Ti$_{2}$ZrS$_{5}$Se (P3m1, no. 156) was studied in LDA, where its formation energy equals -1.5 eV/atom.
Within rSCAN, SrMgSi (P42/mmc) is found to have a density of states within about 0.2 eV of the Fermi level of 0.143 states/eV per atom.
BeCd$_{4}$S$_{5}$ (I-4, no. 82) was studied in r²SCAN+D4, where its lowest optical phonon at the zone centre (negative if imaginary) equals 62.48 cm⁻¹, its mean electronic relative permittivity equals 5.455, its long-wavelength refractive index (mean over directions) equals 2.336 and its birefringence (extraordinary less ordinary index) equals 0.009.
TiMo5CuAg (Pmm2) was studied in PBEsol (remark: doubtful), where its resistivity at 300 K equals 123 μΩ cm.
Within SCAN+rVV10, Pt$_{2}$Ag (I4/mmm, no. 139) is found to have a volume of 15 Å³/atom.
Within PBEsol, ZrNi$_{4}$In (F-43m, no. 216) is found to have a formation energy of -0.4 eV/atom.
Within PBEsol, RbLi2CuS2 (I4/mmm) (remark: doubtful) is found to have an electron effective mass of 0.44 m_e.
Within PET-MAD-S 1.6 (machine-learned potential), SrAlF$_{6}$ (Fm-3m, no. 225) (under biaxial strain of +2.4% in the (001) plane) (remark: without LO-TO splitting) is found to have a highest zone-center phonon of 608 cm-1.
Within EAM (force field), PdPt$_{4}$Ag$_{4}$ (I4/mmm, no. 139) is found to have a bulk modulus of 204 GPa.
V$_{2}$PdAsS$_{4}$ (P-3m1, no. 164) was studied in r²SCAN+SOC, where its density of states within about 0.2 eV of the Fermi level equals 0.476 states/eV per atom.
Within r2SCAN, La2CN2O2 (P-3m1) is found to have a density of 4.991 g/cm³, a mean distance to the nearest neighbour of 1.900 Å, a lattice constant a of 3.999 Å, a lattice constant c of 8.404 Å and a mean distance from the La site to its 7 nearest neighbours of 2.539 Å.
In4Al2AsSb5 (P3m1) (+1% biaxial strain in the (0001) plane) was studied in r2SCAN, where its strain normal to the (0001) plane equals -0.578 %.
Within LDA (VWN), CoPt$_{2}$Pd$_{2}$ (I4mm, no. 107) is found to have a magnetic moment of 0.6 μB/atom.
Within rev-vdW-DF2, NbZr$_{3}$C$_{4}$ (Pmmm, no. 47) (constrained to the NbTi$_{3}$C$_{4}$ lattice) is found to have a density of states within about 0.2 eV of the Fermi level of 0.232 states/eV per atom.
Within PET-MAD-S 1.6 (machine-learned potential), FrKBr$_{2}$ (R-3m, no. 166) is found to have an elastic constant C44 of 9.32 GPa, a Poisson's ratio (Hill average) of 0.234, a longitudinal speed of sound in a polycrystal of 2.360 km/s, a transverse speed of sound in a polycrystal of 1.391 km/s and an elastic Debye temperature of 130.2 K.
HgZn3Se2Te2 (P3m1) (-1.5% uniaxial strain along [11-20]) was studied in r2SCAN, where its lowest optical phonon at the zone centre (negative if imaginary) equals 20.27 cm⁻¹.